free-standing (001) slab of antipolar orthorhombic (Pbca) ZrO2 with 6 cation layers, 2 Al on Zr sites and 1 O vacancy per 53 Å² cell, dopants in the innermost layers, clean surfaces, indices of the 10.1 × 5.3 × 5.1 Å bulk cell | r2SCAN+rVV10 (remark: not checked against measurements; the doped film is only metastable; the k-mesh can miss a band edge) | ionization potential (IP) at the face with the higher vacuum level 7.10 eV | ionisation potential referenced to the lower of the two faces' vacuum levels 6.76 eV | electron affinity Eea of the termination with the higher vacuum energy 3.49 eV | EA (lower-vacuum-level face) 3.15 eV | calculated band-gap energy (counting any surface states) 3.61 eV
a free-standing (-111) film of 6 cation layers cut from monoclinic (P21/c) Hf0.5Zr0.5O2, Hf and Zr in alternate planes, bare, doped with 2 Lu for Hf and 1 O vacancy per 44 Å² cell, dopants in the outermost cation layer | r2SCAN+rVV10 (remark: not checked against measurements; the k-mesh can miss a band edge; 4f levels left out) | ionization energy of the surface near the dopants 5.94 eV | E_vac − E_VBM at the far surface 6.83 eV | E_vac − E_CBM at the surface near the dopants 1.99 eV | depth of the conduction band minimum below the vacuum level of the far face 2.88 eV | calculated band-gap energy (counting any surface states) 3.95 eV
free-standing (001) slab of antipolar orthorhombic (Pbca) Hf0.5Zr0.5O2 with 6 cation layers, indexing cell 10.0 × 5.2 × 5.1 Å, Hf–Zr alternating-plane order, bare faces, 2 La-for-Hf and 1 O vacancy per 53 Å² cell, dopants in the second cation layer from the surface | r2SCAN+rVV10 (remark: not checked against measurements; the k-mesh can miss a band edge) | ionization energy of the surface near the dopants 7.89 eV | E_vac − E_VBM at the far surface 6.61 eV | E_vac − E_CBM at the surface near the dopants 4.38 eV | depth of the conduction band minimum below the vacuum level of the far face 3.10 eV | calculated band-gap energy (counting any surface states) 3.51 eV
a free-standing (010) film of 6 cation layers cut from polar orthorhombic (Pca21) ZrO2, polar axis c, with 4 H2O taken up on each face per 27 Å² cell | r2SCAN+rVV10 (remark: the same calculation in HSE06 missed its lab check; some molecules are loosely bound and turn easily; sensitive to the arrangement of H; the k-mesh can miss a band edge) | E_vac − E_VBM(bulk) averaged over both surfaces 7.83 eV
unsupported 6-cation-layer (001) slab cleaved from ferroelectric o-ZrO2 (Pca21), bulk polarization along c, 1×2 supercell (53 Å²) containing 2 Ga in place of Zr in the central layers and 1 O vacancy, with 2 OH⁻ bound to the positive termination and as many H⁺ to the negative | one-shot HSE06 on r2SCAN+rVV10 orbitals and geometries (remark: not checked against measurements; the doped film is only metastable; sensitive to the arrangement of H; the k-mesh can miss a band edge) | surface ionization energy at the positive end of the polarization 6.82 eV | ionization energy (IE) at the face with negative polarization charge 6.76 eV | EA (positive polar face) 2.21 eV | E_vac − E_CBM at the negative polar face 2.14 eV | calculated band-gap energy (counting any surface states) 4.61 eV
free-standing (101)-oriented anatase TiO2 film (I41/amd, 6 cation layers thick), p(2×1), clean surfaces, 1 Al on Ti sites plus 1 H interstitial per 39 Å², dopants in the central layers | one-shot HSE06 on r2SCAN+rVV10 orbitals and geometries (remark: not checked against measurements; the k-mesh can miss a band edge) | average ionization potential of the two surfaces 8.39 eV
unsupported 6-cation-layer (111) slab cleaved from ferroelectric o-HfO2 (Pca21), polar axis c, with 1 × (OH⁻ added on the positive face and H⁺ added on the negative face), doped with 1 La for Hf and 1 interstitial H per 45 Å² cell, dopants in the outermost cation layer at the polarization's positive face | r2SCAN+rVV10 (remark: not checked against measurements; includes a lasting rearrangement of the host; sensitive to the arrangement of H; the k-mesh can miss a band edge) | surface ionization energy at the positive end of the polarization 6.12 eV | ionization energy (IE) at the face with negative polarization charge 6.30 eV | EA (positive polar face) 1.38 eV | E_vac − E_CBM at the negative polar face 1.56 eV | calculated band-gap energy (counting any surface states) 4.74 eV
unsupported 6-cation-layer (111) slab cleaved from ferroelectric o-ZrO2 (Pca21), polar axis ∥ c, per 1×2 cell of 92 Å²: 2 OH⁻ on the positive face, 2 H⁺ on the negative face, 2 Y-for-Zr substitutions, 1 O vacancy, with Y in the surface cation layer at the positive end of the polarization | one-shot HSE06 on r2SCAN+rVV10 orbitals and geometries (remark: not checked against measurements; sensitive to the arrangement of H; the k-mesh can miss a band edge) | surface ionization energy at the positive end of the polarization 7.33 eV | ionization energy (IE) at the face with negative polarization charge 7.05 eV | EA (positive polar face) 1.82 eV | E_vac − E_CBM at the negative polar face 1.54 eV | calculated band-gap energy (counting any surface states) 5.51 eV
(010) slab in vacuum with 10 cation layers cleaved from bulk θ-Al2O3 (space group C2/m), H2O adsorbed on both surfaces at 6 per 64 Å² each, indexed to lattice parameters 11.8, 2.9 and 5.6 Å | one-shot HSE06 on r2SCAN+rVV10 orbitals and geometries (remark: this method missed its lab check; sensitive to the arrangement of H; the k-mesh can miss a band edge) | E_vac − E_VBM(bulk) averaged over both surfaces 6.63 eV
a free-standing (-111) film of 6 cation layers cut from monoclinic (P21/c) Hf0.5Zr0.5O2, Hf and Zr in alternate planes, bare, doped with 1 Ba for Hf and 1 O vacancy per 44 Å² cell, dopants in the outermost cation layer | one-shot HSE06 on r2SCAN+rVV10 orbitals and geometries (remark: not checked against measurements; the k-mesh can miss a band edge) | ionization energy of the surface near the dopants 5.75 eV | E_vac − E_VBM at the far surface 7.59 eV | E_vac − E_CBM at the surface near the dopants 0.61 eV | depth of the conduction band minimum below the vacuum level of the far face 2.45 eV | calculated band-gap energy (counting any surface states) 5.13 eV
free-standing (211) slab of antipolar orthorhombic (Pbca) Hf0.5Zr0.5O2 with 5 cation layers, indices based on a 10.0 × 5.2 × 5.1 Å unit cell, alternating Hf/Zr layers, 4 substitution(s) of 2 F for one O per 90 Å² on each side | one-shot HSE06 on r2SCAN+rVV10 orbitals and geometries (remark: not checked against measurements; the k-mesh can miss a band edge) | ionization potential (IP) at the face with the higher vacuum level 9.05 eV | ionisation potential referenced to the lower of the two faces' vacuum levels 8.98 eV | electron affinity Eea of the termination with the higher vacuum energy 3.34 eV | EA (lower-vacuum-level face) 3.27 eV | calculated band-gap energy (counting any surface states) 5.71 eV
a free-standing (0001) film of 6 cation layers cut from wurtzite (P63mc) ZnO, 2×2 cell, with 4 × (Cl⁻ added on the positive face and H⁺ added on the negative face) per 36 Å² cell | one-shot HSE06 on r2SCAN+rVV10 orbitals and geometries (remark: this method missed its lab check; some molecules are loosely bound and turn easily; sensitive to the arrangement of H; the k-mesh can miss a band edge) | ionisation energy from the bulk band edge (polarisation's positive face) 8.41 eV | ionisation energy from the bulk band edge (polarisation's negative face) 5.27 eV
free-standing (101)-oriented anatase TiO2 film (I41/amd, 6 cation layers thick), La,F co-doped 2×1 cell, 1 La on Ti and 1 F on O per 39 Å² cell, bare, dopants in the second cation layer | r2SCAN+rVV10 (remark: not checked against measurements; the k-mesh can miss a band edge) | ionization energy of the surface near the dopants 7.02 eV | E_vac − E_VBM at the far surface 7.67 eV | E_vac − E_CBM at the surface near the dopants 4.52 eV | depth of the conduction band minimum below the vacuum level of the far face 5.17 eV | calculated band-gap energy (counting any surface states) 2.50 eV
a free-standing (100) film of 6 cation layers cut from β (C2/m) Ga2O3, indexed on a 12.2 × 3.0 × 5.8 Å cell, 2×1 cell, bare, doped with 2 Mg for Ga and 1 O vacancy per 35 Å² cell, dopants in the outermost cation layer | one-shot HSE06 on r2SCAN+rVV10 orbitals and geometries (remark: not checked against measurements; the k-mesh can miss a band edge) | ionization energy of the surface near the dopants 7.66 eV | E_vac − E_VBM at the far surface 7.90 eV | E_vac − E_CBM at the surface near the dopants 3.81 eV | depth of the conduction band minimum below the vacuum level of the far face 4.05 eV | calculated band-gap energy (counting any surface states) 3.85 eV
substrate-free Hf0.5Zr0.5O2 film 6 cation layers thick, cut parallel to the (-111) plane of the monoclinic P21/c crystal, Hf–Zr plane-alternated film, bare, 1 Zn_Hf and 1 V_O per cell of area 44 Å², dopants in the middle layers | r2SCAN+rVV10 (remark: not checked against measurements; the k-mesh can miss a band edge) | ionization potential (IP) at the face with the higher vacuum level 6.88 eV | ionisation potential referenced to the lower of the two faces' vacuum levels 6.38 eV | electron affinity Eea of the termination with the higher vacuum energy 3.13 eV | EA (lower-vacuum-level face) 2.64 eV | calculated band-gap energy (counting any surface states) 3.74 eV
a free-standing (100) film of 6 cation layers cut from rutile (P42/mnm) GeO2, 2×2 cell, with 3 H2O taken up on each face per 51 Å² cell | one-shot HSE06 on r2SCAN+rVV10 orbitals and geometries (remark: not checked against measurements; sensitive to the arrangement of H; the k-mesh can miss a band edge) | average ionization potential of the two surfaces 7.80 eV | χ (mean of both faces) 3.74 eV | calculated band-gap energy (counting any surface states) 4.06 eV
free-standing (101)-oriented anatase TiO2 film (I41/amd, 6 cation layers thick), 2×1 lateral cell (39 Å²), no adsorbates, 1 substitutional Hf at Ti sites, dopants in the subsurface cation layer | one-shot HSE06 on r2SCAN+rVV10 orbitals and geometries (remark: not checked against measurements; the k-mesh can miss a band edge) | ionization energy of the surface near the dopants 8.47 eV | E_vac − E_VBM at the far surface 8.38 eV
7-cation-layer free-standing (100) slab of NaCl-type MgO (Fm-3m), bare 3×3 supercell of 79 Å² with 1 Sr substituting for Mg, dopants at mid-film | one-shot HSE06 on r2SCAN+rVV10 orbitals and geometries (remark: not checked against measurements; the k-mesh can miss a band edge) | average ionization potential of the two surfaces 6.25 eV | χ (mean of both faces) 1.16 eV | calculated band-gap energy (counting any surface states) 5.09 eV
P-3m1 hexagonal La2O3 (11-20) film, free-standing, 9 cation layers, indices in the a, b, c = 3.9, 3.9, 6.1 Å setting, adsorbate-free | one-shot HSE06 on r2SCAN+rVV10 orbitals and geometries (remark: not checked against measurements; the k-mesh can miss a band edge) | average ionization potential of the two surfaces 4.80 eV | χ (mean of both faces) 0.85 eV | calculated band-gap energy (counting any surface states) 3.95 eV
a free-standing (101) film of 6 cation layers cut from anatase (I41/amd) TiO2, 2×1 cell, bare, doped with 1 Be for Ti and 1 O vacancy per 39 Å² cell, dopants in the middle layers | one-shot HSE06 on r2SCAN+rVV10 orbitals and geometries (remark: not checked against measurements; the k-mesh can miss a band edge) | ionization potential (IP) at the face with the higher vacuum level 8.50 eV | ionisation potential referenced to the lower of the two faces' vacuum levels 8.33 eV
10-cation-layer free-standing (110) slab of NaCl-type GaN (Fm-3m), 2×2 surface unit cell, area 50 Å², H2O adsorbed on both sides, 3 on each | r2SCAN+rVV10 (remark: the same calculation in HSE06 missed its lab check; the film's outer layers changed phase; sensitive to the arrangement of H; the k-mesh can miss a band edge) | E_vac − E_VBM(bulk) averaged over both surfaces 3.83 eV
free-standing Hf0.5Zr0.5O2 slab (parent phase: tetragonal P42/nmc, orientation: (101), cation layers: 6), indexed on a 3.6 × 3.6 × 5.2 Å cell, Hf and Zr in alternate planes, with 2 H2O taken up on each face, doped with 1 Ti for Hf per 45 Å² cell, dopants in the outermost cation layer at the face with the higher vacuum level before doping | r2SCAN+rVV10 (remark: not checked against measurements; sensitive to the arrangement of H; the k-mesh can miss a band edge) | ionization energy of the face with the higher pre-doping vacuum level 6.86 eV | ionization potential, face with the lower vacuum level before doping 6.66 eV | electron affinity at the face with the higher vacuum level before doping 3.06 eV | electron affinity at the face with the lower vacuum level before doping 2.86 eV | calculated band-gap energy (counting any surface states) 3.80 eV
free-standing Hf0.5Zr0.5O2 slab (parent phase: tetragonal P42/nmc, orientation: (101), cation layers: 6), indexed on a 3.6 × 3.6 × 5.2 Å cell, Hf and Zr in alternate planes, bare, doped with 1 Ce for Hf per 45 Å² cell, dopants in the second cation layer | one-shot HSE06 on r2SCAN+rVV10 orbitals and geometries (remark: not checked against measurements; the k-mesh can miss a band edge) | ionization energy of the surface near the dopants 7.83 eV | E_vac − E_VBM at the far surface 7.89 eV | E_vac − E_CBM at the surface near the dopants 3.30 eV | depth of the conduction band minimum below the vacuum level of the far face 3.35 eV | calculated band-gap energy (counting any surface states) 4.54 eV
free-standing slab model of the (010) surface of polar orthorhombic Pmn2_1 HfO2 containing 6 cation layers, H2O adsorbed on both surfaces at 2 per 26 Å² each, indexed to lattice parameters 3.4, 5.1 and 3.8 Å | HSE06 on r2SCAN+rVV10 geometries (remark: not checked against measurements; sensitive to the arrangement of H; the k-mesh can miss a band edge) | average ionization potential of the two surfaces 7.24 eV | χ (mean of both faces) 1.23 eV | calculated band-gap energy (counting any surface states) 6.00 eV
a free-standing (100) film of 6 cation layers cut from polar orthorhombic (Pca21) ZrO2, polar axis c, 1×2 cell, bare, doped with 2 Nd for Zr and 1 O vacancy per 51 Å² cell, dopants in the middle layers | one-shot HSE06 on r2SCAN+rVV10 orbitals and geometries (remark: not checked against measurements; the doped film is only metastable; the k-mesh can miss a band edge; 4f levels left out) | ionization potential (IP) at the face with the higher vacuum level 8.34 eV | ionisation potential referenced to the lower of the two faces' vacuum levels 7.92 eV | electron affinity Eea of the termination with the higher vacuum energy 3.55 eV | EA (lower-vacuum-level face) 3.13 eV | calculated band-gap energy (counting any surface states) 4.79 eV
substrate-free ZrO2 film 6 cation layers thick, cut parallel to the (001) plane of the monoclinic P21/c crystal, 2×1 in-plane supercell, bare slab, 1 Mg replacing Zr plus 1 O vacancy in a 54 Å² cell, dopants in the film's middle layers | r2SCAN+rVV10 (remark: not checked against measurements; the doped film is only metastable; the k-mesh can miss a band edge) | ionization potential (IP) at the face with the higher vacuum level 8.10 eV | ionisation potential referenced to the lower of the two faces' vacuum levels 7.85 eV | electron affinity Eea of the termination with the higher vacuum energy 4.17 eV | EA (lower-vacuum-level face) 3.92 eV | calculated band-gap energy (counting any surface states) 3.93 eV
free-standing (101)-oriented anatase TiO2 film (I41/amd, 6 cation layers thick), (2×1) supercell, clean surfaces, 2 N_O + 1 V_O per 39 Å², dopants in the outermost cation layer | r2SCAN+rVV10 (remark: not checked against measurements; the k-mesh can miss a band edge) | ionization energy of the surface near the dopants 6.35 eV | E_vac − E_VBM at the far surface 7.19 eV | E_vac − E_CBM at the surface near the dopants 4.22 eV | depth of the conduction band minimum below the vacuum level of the far face 5.05 eV | calculated band-gap energy (counting any surface states) 2.13 eV
a free-standing (111) film of 6 cation layers cut from polar orthorhombic (Pca21) ZrO2, polar axis c, 1×2 cell, with 2 × (OH⁻ added on the positive face and H⁺ added on the negative face), doped with 1 Si for Zr per 92 Å² cell, dopants in the outermost cation layer at the polarization's negative face | one-shot HSE06 on r2SCAN+rVV10 orbitals and geometries (remark: not checked against measurements; sensitive to the arrangement of H; the k-mesh can miss a band edge) | surface ionization energy at the positive end of the polarization 7.15 eV | ionization energy (IE) at the face with negative polarization charge 7.17 eV | EA (positive polar face) 1.85 eV | E_vac − E_CBM at the negative polar face 1.87 eV | calculated band-gap energy (counting any surface states) 5.30 eV
free-standing (001) slab of antipolar orthorhombic (Pbca) Hf0.5Zr0.5O2 with 6 cation layers, indexed on a 10.0 × 5.2 × 5.1 Å cell, Hf/Zr in alternating planes, bare, 1 Sr_Hf + 1 V_O per 53 Å² cell, dopants in the middle layers | r2SCAN+rVV10 (remark: not checked against measurements; the doped film is only metastable; the k-mesh can miss a band edge) | ionization potential (IP) at the face with the higher vacuum level 7.34 eV | ionisation potential referenced to the lower of the two faces' vacuum levels 7.09 eV | electron affinity Eea of the termination with the higher vacuum energy 3.35 eV | EA (lower-vacuum-level face) 3.09 eV | calculated band-gap energy (counting any surface states) 4.00 eV
substrate-free ZrO2 film 6 cation layers thick, cut parallel to the (111) plane of the monoclinic P21/c crystal, bare slab, 2 La_Zr + 1 V_O per 49 Å² cell, La in the middle layers | r2SCAN+rVV10 (remark: not checked against measurements; the k-mesh can miss a band edge) | ionization potential (IP) at the face with the higher vacuum level 7.09 eV | ionisation potential referenced to the lower of the two faces' vacuum levels 6.63 eV | electron affinity Eea of the termination with the higher vacuum energy 3.35 eV | EA (lower-vacuum-level face) 2.90 eV | calculated band-gap energy (counting any surface states) 3.74 eV
unsupported 6-cation-layer (001) slab cleaved from ferroelectric o-Hf0.5Zr0.5O2 (Pca21), P ∥ c, Hf/Zr layer-ordered, 1×2 supercell, passivated by 2 OH⁻ on the +P face and 2 H⁺ on the −P face, 2 Nd_Hf + 1 V_O per 53 Å², dopants in the top cation layer of the −P face | r2SCAN+rVV10 (remark: not checked against measurements; sensitive to the arrangement of H; the k-mesh can miss a band edge; 4f levels left out) | surface ionization energy at the positive end of the polarization 6.69 eV | ionization energy (IE) at the face with negative polarization charge 5.34 eV | EA (positive polar face) 2.66 eV | E_vac − E_CBM at the negative polar face 1.31 eV | calculated band-gap energy (counting any surface states) 4.03 eV
free-standing (101)-oriented anatase TiO2 film (I41/amd, 6 cation layers thick), (2×1) surface supercell, unpassivated, 1 Sr_Ti + 1 V_O per 39 Å², dopants in the top cation layer | r2SCAN+rVV10 (remark: not checked against measurements; includes a lasting rearrangement of the host; the k-mesh can miss a band edge) | ionization energy of the surface near the dopants 5.63 eV | E_vac − E_VBM at the far surface 7.66 eV | E_vac − E_CBM at the surface near the dopants 3.02 eV | depth of the conduction band minimum below the vacuum level of the far face 5.05 eV | calculated band-gap energy (counting any surface states) 2.61 eV